DFT results

Mg₂WPt₃ (space group P4/mmm) / DFT-HSE06 / calculated band gap: 0.00 eV
F (space group C2/m), P = 1.5 GPa / r2SCAN+rVV10 / volume: 11.6 Å³/atom
Al₃As₂Sb (space group P3m1) / PET-OMat-S+D3(BJ) (machine-learned potential) / formation energy: -0.26 eV/atom
In₃Al₂As₃Sb₂ (space group R3m), under biaxial strain of +3% in the (101̄0) plane / DFT-PBEsol / lowest optical phonon at the zone centre (negative if imaginary): 28.95 cm⁻¹
CsRb₃C₄N₄ (space group Fmm2) / DFT-PBEsol (remark: doubtful) / hole mass (harmonic mean over directions): 2.478 m_e
scheelite CaWO₄, P = 3 GPa / PET-OMat-S (machine-learned potential) / lowest optical phonon at the zone centre (negative if imaginary): 64.97 cm⁻¹
HfNbNiSi₃ (space group Amm2) / DFT-PBEsol (remark: without LO-TO splitting) / highest zone-center phonon frequency: 391 cm-1
Nb₂RuAg (space group P4/mmm) / HISS (remark: without LO-TO splitting) / highest zone-center phonon frequency: 260 cm-1
CsRbPdH4 (space group P-4n2) / SOGGA (remark: doubtful) / hole mass (harmonic mean over directions): 8.706 m_e
Ba₂PdGe (space group Amm2) / PET-MAD-S 1.6 (machine-learned potential) / lowest optical phonon at the zone centre (negative if imaginary): 38.18 cm⁻¹
rhombohedral KNbO₃ (space group R3m), (112̄0) plane strained biaxially by +2%, remaining dimensions unchanged / DFT-r2SCAN / static dielectric constant: 22.7; vs measured: unstrained KNbO3 (perovskite, Amm2): static permittivity = 700 (298 K)
MnPd₂PtO₆ (space group Cmmm) / DFT-r2SCAN (remark: without LO-TO splitting) / highest zone-center phonon frequency: 711 cm-1
Hf2MnN (space group Cmcm) / DFT-HSE06 / calculated band gap: 0.00 eV
Sr2CaGaN3 (space group P4/mmm), +5.4% shear strain between [110] and [001] / DFT (LDA) / lowest optical phonon at the zone centre (negative if imaginary): 64.82 cm⁻¹
Cd₂SnSiN₄ (space group I4̄) / DFT (LDA) (remark: without LO-TO splitting) / highest zone-center phonon frequency: 800 cm-1
Ti₃S₃Se₂Te (space group R3), uniaxially strained by +3.6% along [0001] / DFT (LDA) (remark: without LO-TO splitting) / highest zone-center phonon frequency: 379 cm-1
InBi (space group P4/nmm) / DFT-r2SCAN (remark: doubtful: it relaxed to a cell whose proportions differ from the given one's by over 8%) / density of states within about 0.2 eV of the Fermi level: 0.248 states/eV per atom / mean Fermi velocity: 6.557 10⁵ m/s
Ti₂GaAl (space group Fm3̄m), fixed Sc₂GaAl cell / PBEsol+DMFT / largest lasting moment of a d shell in the paramagnet: 0.481 μB / largest instantaneous moment of a d shell: 1.711 μB / mass enhancement of the quasiparticles: 1.403
Cs₂CdCl₂Br₂ (space group I4/mmm) / DFT-HSE06 / calculated smallest direct gap: 4.254 eV
As₅P₃ (space group P3m1), uniaxially strained by +3% along [112̄0] / r2SCAN+D3(BJ) / lattice constant a: 6.962 Å / lattice constant c: 4.401 Å / density: 4.128 g/cm³ / mean distance to the nearest neighbour: 2.381 Å / shortest distance from As to its first shell of neighbours: 2.360 Å / longest distance from As to its first shell of neighbours: 2.490 Å
BaCaCdP2 (space group Cmc21) / DFT (LDA) / hole mass (harmonic mean over directions): 0.506 m_e
Na₄BaAs₂ (space group R3̄m) / DFT-HSE06 / calculated band gap: 1.18 eV
B19 MoIr (space group Pmma) / RPA@r2SCAN (remark: doubtful: it includes the strain energy of another functional's geometry) / formation energy: -0.37 eV/atom
B2 BaTe, P = 3 GPa / DFT-HSE06 / calculated smallest direct gap: 1.663 eV